First-principles data

At the DFT (PBE) level, AlScLa2O6 (space group I4/m) (lattice parameters set to Lu2ScAlO6 values) shows a computed band gap of 3.61 eV.

According to DFT (PBE), Zr6CN3 (space group R3) has a volume of 14.8 Å³/atom.

According to r2SCAN+D3(BJ), AsScSe2Te (space group R3m) has a hole mass (harmonic mean over directions) of 0.178 m_e.

At the PET-MAD-S 1.6 (machine-learned potential) level, an isolated sheet of Sb2Te3 (diantimony tritelluride) (+1% in-plane biaxial strain) shows a lowest optical phonon at the zone centre (negative if imaginary) of 46.29 cm⁻¹.

According to DFT (PBE), GaAgOS (space group Pmm2) (ε_biax = -3.6% in the (010) plane) has a density of states within about 0.2 eV of the Fermi level of 0.121 states/eV per atom.

According to MACE-MPA-0 (machine-learned potential), Ca3GeO (space group Pm-3m) (on the lattice of Ca3PbO) (remark: without LO-TO splitting) has a highest zone-center phonon frequency of 270 cm-1.

At the DFT (PBE) level, Hf2TiVSi4 (space group Pmm2) shows a lattice constant a of 3.629 Å, a lattice constant b of 7.639 Å, a lattice constant c of 4.607 Å, a density of 7.387 g/cm³ and a mean distance to the nearest neighbour of 2.631 Å.

According to DFT-LDA, ZnCd2MgS4 (space group P3m1) has a computed band gap of 1.56 eV.